DFT results

adsorbate-free Rh (111) facet, surface Rh atom (bonded to H and 9 Rh; level with the adsorbate-free surface's top heavy atom) beside reacted Ta(NMe2)5 (split into C8H24N4Ta (on Rh) and C2H6N (on Rh)), coverage 1.01 per nm² / r2SCAN ΔSCF on r2SCAN+rVV10 geometries (remark: its lab check passed, but had no case like this; other products may be lower) / rhodium 3d5/2 electron binding energy below the Fermi level after calibration against a single experimental peak 306.85 eV / Rh 3d5/2 binding energy shift relative to the substrate peak -0.37 eV / initial-state contribution to the substrate-referenced rhodium 3d5/2 binding-energy shift -0.44 eV / core-hole screening contribution to the Rh 3d5/2 BE shift relative to the substrate signal 0.07 eV